Simulation summary

α-cristobalite SiO2(101) with 4.9 single silanols per nm², Cl atom (in Cl3MoO; bonded to Mo; one of 3 alike) of the adsorbed product of the step O-H* + MoOCl4 → O-MoOCl3* + HCl, coverage 0.61 per nm² | r2SCAN ΔSCF on r2SCAN+rVV10 geometries (remark: not checked against measurements; the product may have lower forms) | Cl 2p3/2 initial-state shift vs. Mo-bound Cl in MoOCl4(g): 0.01 eV
low-density a-InGaZnO4 (ρ = 5.53 g/cm³), O atom (bonded to 3 In and 1 Zn at 1.92 to 2.37 Å), defect-free, quenched sample 7 | DFT-r2SCAN (remark: such values missed their lab check; a learned potential made the glass) | ¹⁷O QCC (C_Q): -2.65 MHz | quadrupolar asymmetry parameter ηQ: 0.72